Simulation summary

Compound & Symmetry & Case & Method & Result \\
\hline
rhombohedral Ca4Au3Bi & R-3m, #166 & - & r2SCAN+D3(BJ) & density of states within about 0.4 eV of the Fermi level 0.456 states/eV per atom \\
ScAuZnIn & F-43m & - & DFT-PBEsol & density of states within about 0.4 eV of the Fermi level 0.345 states/eV per atom \\
trigonal Ta3Mo3Al2C4 & P-3m1, #164 & neutral V_Mo center (3-fold site), 48-atom host supercell & r2SCAN+SOC & density of states within about 0.4 eV of the Fermi level 0.391 states/eV per atom \\
tetragonal Ti2FeRh5B2 & P4/mbm, #127 & neutral B_Fe center, 40-atom host supercell & DFT-r2SCAN & density of states within about 0.4 eV of the Fermi level 0.599 states/eV per atom; spin polarisation near the Fermi level -33.31 %; net spin moment of the cell 9.679 μB; largest spin moment on one atom 3.454 μB \\
tetragonal Nb7Ru & I4/mmm, #139 & neutral V_Ru center, 32-atom host supercell & MS0 & density of states within about 0.4 eV of the Fermi level 0.944 states/eV per atom \\
tetragonal CaCuAsF & P4/nmm, #129 & - & MS-PBEl & density of states within about 0.4 eV of the Fermi level 0.356 states/eV per atom \\
Ta6Zn7 & R-3m & Al substituting for Zn (6-fold site), 14.3% Al & DFT (LDA) & density of states within about 0.4 eV of the Fermi level 0.477 states/eV per atom \\
monoclinic Mg4PdBi & C2/c, #15 & - & DFT-r2SCAN & density of states within about 0.4 eV of the Fermi level 0.317 states/eV per atom \\
monoclinic NbMo3S3Se5 & Cm, #8 & - & DFT-r2SCAN & density of states within about 0.4 eV of the Fermi level 0.317 states/eV per atom \\
trigonal Fe3Co5Pd2 & P3m1, #156 & - & DFT-HSE06 & density of states within about 0.4 eV of the Fermi level 0.387 states/eV per atom; spin polarisation near the Fermi level -42.07 %; largest spin moment on one atom 3.296 μB \\
rhombohedral KRuO3 & R-3, #148 & - & TM & density of states within about 0.4 eV of the Fermi level 0.384 states/eV per atom \\
Mn2AgSnSe4 & I-42m & Ga substituting for Sn, 1 in 4 & DFT-r2SCAN & density of states within about 0.4 eV of the Fermi level 0.197 states/eV per atom; spin polarisation near the Fermi level -6.29 %; net spin moment of the cell 0.661 μB; largest spin moment on one atom 4.333 μB \\